We ran rev-vdW-DF2 on the band of the umbrella of CH3 bonded to Si (2 modes per cell) at the reacting site after the step O-H* + SiMe3(NEt2) → O-SiMe2(NEt2)* + CH4 on a-SiO₂ terminated by OH at an areal density of 4.1 nm⁻² (1.5 nm² cell) (remark: such values missed their lab check in r2SCAN+rVV10; one small patch, and a learned potential made the glass; the product may have lower forms) and found that its harmonic vibrational frequency (intensity-weighted average) is 1248 cm⁻¹. When Zr substituting for Cu at the (211) twin boundary in θ-CuAl2 (one solute atom per 0.74 nm²) is calculated with RPBE (remark: not checked against measurements; a lower, rearranged form isn't counted; may depend strongly on the coverage), the Δ(2γ_int) per solute atom in the Rice-Wang model, solute at its most stable site on either fracture surface (negative = embrittling) is -0.39 eV. We ran r2SCAN on r2SCAN+rVV10 geometries on a free-standing (-111) film of 6 cation layers cut from monoclinic (P21/c) HfO2 (2×1 cell, bare, doped with 2 Y for Hf and 1 O vacancy per 87 Å² cell, dopants in the outermost cation layer) (remark: not checked against measurements) and found that its dopant formation energy with bixbyite Y₂O₃ as source and monoclinic HfO₂ as sink is -0.429 eV per Y and its change in the vacuum level difference across the slab relative to the undoped slab (surface closer to the dopants minus surface farther away) is -0.54 eV. We ran DD-PBE0 on HSE06 geometries on a Ca–Cu defect pair (Ca_Hf–Cuᵢ) in baddeleyite-type HfO₂ (charge 0, spin 1/2, about C1 symmetry, nucleus: Hf with 7 O at 2.00 to 2.27 Å, 3.74 Å from the atom with the most spin) and found that its local spin population from Voronoi analysis is 0.003 electrons. We ran r2SCAN on HSE06 geometries on Pd on In's site in bixbyite In2O3 [Ia-3] (charge 0, spin 1/2, on the In site with 6 O at a mean 2.18 Å, about Ci symmetry, nucleus: In with 6 O at 2.14 to 2.24 Å, 3.35 Å from the atom with the most spin, mean of 2 alike, the higher in axial coupling's size of 2 such) (remark: rough, as it's sensitive to the k-mesh; the isotropic part lacks core polarization) and found that its A_iso(¹¹⁵In) is -33.5 MHz and its axial hyperfine parameter b for indium-115 (with A∥ = a + 2b) is 1.22 MHz. When the gas-phase dissociative ionization e⁻ + LaCl3(py) → LaCl2(py)⁺ (rearranged) + Cl + 2 e⁻ (py: pyridine) is calculated with B2GP-PLYP-D3(BJ)//ωB97X-D3(BJ) (remark: not checked against measurements), the minimum energy thermochemically required for the reaction at 0 K is 10.45 eV. We ran RPBE//rev-vdW-DF2 on SiH₂I₂(ads) → SiHI₂(ads) + H(ads) on TaSi₂(101̄2) (Si termination, F precoverage 15.7 nm⁻²) (1.53 nm² cell) (remark: the surface itself rearranges; it may split as it lands; the layer has a lower arrangement that the search missed; the layer rearranges into a lower form than its reference; the search may have missed a lower arrangement of the layer; may include a further rebuilding of the surface; the reactant is unbound in this method, so this means little) and found that its energy barrier for the surface reaction from the adsorbed initial state is 1.61 eV. We ran r2SCAN on the Mn_Co + O_i defect complex in Co [Fm3̄m, cubic] (108-site supercell, 1.94 Å apart, sharing 4 host neighbours, O beside 5 Co) and found that its d_min(O-Co) is 1.90 angstrom. When gaseous W(C2Me2)(CO)5 (name: (2-butyne)pentacarbonyltungsten) is calculated with ωB97X-D3(BJ), the shortest central atom–ligand distance d(W–C) is 2.021 angstrom, the maximum centre-to-ligand W–C distance is 2.342 angstrom, the minimum bond angle θ(C–W–C) is 85 deg, the largest ∠C–W–C is 174 deg, the smallest C-W-C2Me2 angle is 87 degrees and the largest C-W-C2Me2 angle is 180 degrees. We ran r2SCAN ΔSCF on an O atom (of a hydroxyl; neighbours Ga at 2.05 Å (which has 6 O), In at 2.15 Å (6 O); H at 0.973 Å; 0.97 Å from the defect) at interstitial H (charge +1; as a hydroxyl; nearest metals Ga at 2.2 Å, In at 2.6 Å, In at 3.0 Å, Ga at 3.1 Å and In at 3.2 Å) in amorphous ternary oxide containing indium and gallium in a mole ratio of 3 to 1 (remark: a learned potential made the glass; without the cell's charged background, about 0.2 eV higher per unit of positive charge) and found that its O 1s chemical shift in binding energy, referenced to the average of all O sites in the defect-free film is 1.46 eV. We ran rev-vdW-DF2 on AlClI adsorbed on Al-terminated Ni2Al3(10-11) and found that its net charge of the adsorbed species by Bader analysis is -0.79 e, its adsorption-induced work function change at a coverage of one adsorbate per 1.21 nm² is 0.84 eV and its highest adsorbate normal-mode frequency (harmonic approximation) is 497 cm⁻¹. When a Sn–C defect pair (Sn_Si–Cᵢ) in c-Si (net spin 1 μB at charge +1 and 0 μB at charge 0) is calculated with r2SCAN (remark: this method missed its lab check), the (0/+1) level relative to the valence band maximum is 0.13 eV and the (0/+1) level's depth below the conduction band minimum is 0.64 eV. When a Zn atom (bonded to 4 O; 3.85 Å from the defect) at an O vacancy holding two H (charge 0; as two H on metals; the missing O was bonded to 2 Ga and 1 Zn; nearest metals Zn at 1.7 Å, Ga at 2.3 Å, Ga at 2.3 Å, Zn at 3.4 Å and Ga at 3.4 Å) in amorphous ternary oxide containing gallium and zinc in a mole ratio of 1 to 2 is calculated with r2SCAN (remark: not checked against measurements; a learned potential made the glass; with the core hole its sign may differ), the initial-state Zn 1s core-level binding energy shift relative to the Zn average in the defect-free film is -0.21 eV and the Zn 1s binding energy shift in the initial-state approximation, relative to the same atom without the defect is -0.04 eV. When an As atom occupying an O lattice site (AsO) in baddeleyite (ZrO₂) (on the O site with 3 Zr neighbours at a mean 2.09 Å, net spin 1 μB at charge +2 and 0 μB at charge +1) is calculated with HISS (remark: it has rearranged away from the named sites; one charge is never the lowest (negative U); this method missed its lab check), the (+1/+2) level relative to the valence band maximum is 3.28 eV and the (+1/+2) level's depth below the conduction band minimum is 2.85 eV. We ran HSE06 on r2SCAN+rVV10 geometries on the polar Pca2₁ phase of HfO₂ with 6.25 cat.% Ca and 12.5 cat.% Nb (stress-free, one quasi-random Hf26Nb4Ca2O64 cell, uniform polarization reversal through the tetragonal structure) (remark: not checked against measurements; the tetragonal structure is distorted) and found that its ferroelectric switching energy barrier is 52.8 meV per formula unit. We ran r2SCAN+rVV10 on the reaction AlMe2* → AlMe* + Me* (further dissociation; following AlMe3 → AlMe2* + Me*; the grafted Al is bonded to three N and one Si of the surface) on bare β-Si3N4(0001) (1.50 nm² cell) (remark: a ligand had already left the adsorbed group, unlike in the equation; the starting fragment isn't quite the equation's) and found that its TS bond length of the new C-Si bond is 2.67 angstrom and its TS bond length of the scissile Al-C bond is 1.99 angstrom. We ran HSE06 on r2SCAN geometries on the W primary knock-on atom (PKA) in WS₂ (2H polytype, bonded to 6 S, 150-atom cell at 0 K, at r2SCAN+rVV10's lattice, kicked about 3° off the line of one of its bonds, away from that neighbour, 42° from pointing at a bonded neighbour, 47° from the c axis, on a line that passes 1.3 Å from the S atom 3.8 Å ahead, one trajectory after a recoil of 20.6 eV) (remark: not checked against measurements) and found that its E_stored (relaxed defect configuration) is 10.26 eV. When substitutional point defect Mo_N in an unsupported h-BN monolayer is calculated with r2SCAN+rVV10 (remark: depends on the cell's size; not checked against measurements), the formation energy when neutral (from bcc Mo and N2 gas) is 10.32 eV. We ran r2SCAN ΔSCF on HSE06 geometries on an Al atom (bonded to 5 O at 1.82 to 1.92 Å; 1.9 Å from the defect's centre; 4.9 Å into the amorphous Al2O3 from the interface) at an O vacancy (charge +2; 4.3 Å into the amorphous Al2O3 from the interface) in a stack of Al₂O₃ film on the Si(001) substrate (remark: atoms' shifts narrowly missed their lab check; one small model of the interface; includes a wider rearrangement of the stack; an unsure alignment; the frozen core made Al's shifts 12% off in test molecules) and found that its defect-induced shift in the Al 2p binding energy of the same atom is 0.90 eV. We ran r2SCAN+rVV10//rev-vdW-DF2 on the reaction Co(CO)4(g) + SiHCl3(g) + H2(g) → CoSi(s) + 4 CO(g) + 3 HCl(g) (remark: this method missed its lab check, putting depositions too far uphill) and found that its ZPE-uncorrected reaction energy (electronic energies only) is 3.79 eV, its reaction free energy at 200 °C with each gas at 1 bar is 1.07 eV, its reaction free energy at 300 °C with each gas at 1 bar is 0.55 eV and its reaction free energy at 400 °C with each gas at 1 bar is 0.03 eV. We ran HSE06 on r2SCAN geometries on an In atom (bonded to 5 O; to 6 O without the defect; 3.56 Å from the defect) at an O vacancy (charge +2; the missing O was bonded to 2 In and 2 Zn; nearest metals Zn at 1.7 Å, In at 2.2 Å, In at 2.3 Å, Zn at 2.9 Å and Zn at 3.2 Å) in amorphous ternary oxide containing indium and zinc in a mole ratio of 1 to 2 (remark: such values missed their lab check, which had only other elements; a learned potential made the glass) and found that its indium-115 quadrupolar coupling C_Q is 243 MHz. When C interstitial in an Ru(0001)-electroded amorphous Al₂O₃ stack (1.1 Å from the electrode's outer plane at interface 1, 10.5×10¹³ per cm²) is calculated with LAK (remark: one site in one model), the defect-induced gain in Bader electrons of the electrode is -0.67 and the atoms-in-molecules (AIM) net charge on the carbon atom is -0.74 e. When an O atom (bonded to 1 In and 2 Ga; 3.99 Å from the defect) at an O vacancy holding two H (charge +2; as one H on metal and a hydroxyl; the missing O was bonded to 1 In and 2 Ga; nearest metals Ga at 1.9 Å, In at 1.9 Å, Ga at 3.1 Å, Ga at 3.2 Å and Ga at 3.6 Å) in amorphous oxide with a metal composition of In:Ga:Zn = 2:3:1 is calculated with r2SCAN (remark: not checked against measurements; a learned potential made the glass; includes a lasting rearrangement of the glass; without the cell's charged background, about 0.2 eV higher per unit of positive charge; with the core hole its sign may differ), the initial-state O 1s core-level binding energy shift relative to the O average in the defect-free film is -0.25 eV and the O 1s binding energy shift in the initial-state approximation, relative to the same atom without the defect is -0.44 eV. When a Ge–vacancy defect pair (GeAl–VAl) in wurtzite AlN (charge +1, spin 3/2, about Cs symmetry, nucleus: Al with 4 N at 1.87 to 1.90 Å, 3.18 Å from the atom with the most spin, mean of 2 alike) is calculated with PBEsol on HSE06 geometries, the ²⁷Al C_Q is 3.89 MHz and the local spin population from Voronoi analysis is 0.002 electrons.